Cd2SSe (P3m1), (11-20) surface, 4.3 Å film
functional: PBE+D3(BJ)
calculated smallest direct gap: 2.234 eV

InBAl$_{2}$Sb$_{4}$ (#25), neutral missing Sb atom (next to 2 Al and 2 B), pure-element reservoirs, 32-atom supercell
functional: MACE-MPA-0 (machine-learned potential)
defect formation energy: 2.02 eV

MoSSe (#156), Sb substituting for Mo (site 1 of 4), 1/12 substitution
functional: PET-OMat-S+D3(BJ) (machine-learned potential)
substitution energy: 4.67 eV

Ta2NbN3 (P-62c)
functional: PET-OMat-S (machine-learned potential)
bulk modulus: 303 GPa